According to r2SCAN, orthorhombic La6Ga5Al (No. 71) has a calculated energy band gap of 0.00 eV.

According to r2SCAN, rhombohedral SrRhCu2 (No. 166) has a calculated energy band gap of 0.00 eV.

According to HSE06, cubic AgBi5Te8 (No. 216) has a calculated energy band gap of 1.15 eV.

At the HSE06 level, Ba2Sn3Ge2 (C2/m) shows a calculated energy band gap of 0.00 eV.